A (11-20)-oriented surface of rhombohedral Hf2CN (space group R-3m, rhombohedral) (film 6.4 angstroms in thickness) was studied in PET-OMat-S (machine-learned potential), where its surface energy equals 2.85 J m-2. Within PBE, β-quartz GeO2 (remark: doubtful: it includes the strain energy of another functional's geometry) is found to have a formation energy of -1.48 eV per atom. As measured, GeO2 (phase not stated) has a formation enthalpy of -128.6 kcal/mol (298 K). Neutral antisite In on the Al sublattice (site 4 of 6) in monoclinic InAl6P7 (space group Cm, monoclinic) (relative to the pure elements, supercell of 42 atoms) was studied in LDA (remark: doubtful: it includes the strain energy of another functional's geometry), where its formation enthalpy equals 0.69 eV. In4GaBP3As3 (space group Cm) was studied in PBEsol, where its average volume per atom equals 23.0 Å^3/atom. Neutral antisite Se on the Te sublattice in a sheet of InGaSeTe (36-atom supercell) was studied in PBEsol (remark: doubtful), where its electron affinity (EA) equals 4.50 eV. A sheet of BAs was studied in PBEsol, where its ionisation energy equals 4.97 eV. A (100)-oriented surface of monoclinic Sr4CuCoN4 (space group C2/m, monoclinic) (film 18.6 angstroms in thickness) was studied in PBE, where its ionisation energy equals 1.31 eV. Within PBEsol, a (11-20)-oriented surface of 4H-ZnS (film 9.5 angstroms in thickness) is found to have an ionisation energy of 6.13 eV. Experiment gives ZnS (phase not stated) an ionisation energy of 7.5 eV (photothreshold). Within HSE06@PBE, the neutral N vacancy in rhombohedral AgNO3 (space group R3c, rhombohedral) (40-atom supercell) is found to have a calculated max. energy gap near E_F of 2.159 eV, a calculated highest occupied to lowest unoccupied eigenvalue gap of 2.159 eV and a largest atomic spin magnetic moment of 0.229 μ_B. Within RPBE, the (10-10) surface of C14 ScMn2 (space group P63/mmc) (4.2 Å film) (remark: doubtful) is found to have a mean density of states in a window of roughly ±0.2 eV centred on E_F of 1.173 states/eV per atom. Within PBE, a (10-10)-oriented surface of trigonal TiCrAlC (space group P-3m1, trigonal) (film 5.1 angstroms in thickness) (remark: doubtful) is found to have a mean density of states in a window of roughly ±0.2 eV centred on E_F of 0.985 states/eV per atom. Within PBEsol, the neutral Cd vacancy (site 4 of 5) in trigonal Cd5HgS6 (space group P3m1, trigonal) (36-atom supercell) (remark: doubtful) is found to have a M_tot per cell of 0.416 μ_B and a largest atomic spin magnetic moment of 0.048 μ_B. rhombohedral YAg3AuIn (space group R3m, rhombohedral) was studied in PBEsol (remark: doubtful: it includes the strain energy of another functional's geometry), where its formation energy equals -0.34 eV per atom. A (110)-oriented surface of MnP-type NiSi (space group Pnma, orthorhombic) (film 5.6 angstroms in thickness) was studied in PBEsol, where its average nearest-neighbour interatomic distance equals 2.190 Å, its film thickness (nucleus to nucleus) equals 4.788 Å and its minimum distance between any two atoms equals 2.137 Å. The (11-20) surface of CsNaF2 (space group R-3m) (9.5 Å film) was studied in vdW-DF-cx, where its calculated E_g equals 4.08 eV. A (100)-oriented surface of monoclinic NiCu (space group C2/m, monoclinic) (film 13.6 angstroms in thickness) was studied in PBEsol, where its average nearest-neighbour interatomic distance equals 2.420 Å, its film thickness (nucleus to nucleus) equals 12.34 Å and its minimum distance between any two atoms equals 2.343 Å.